DFT results

Formula, Space group, System, Functional, Highest principal refractive index at 2000 nm
YInO3, "P63cm, no. 185", "gap: own, wavelength: 2000, height: 400", "r2SCAN, with independent particles", 2.04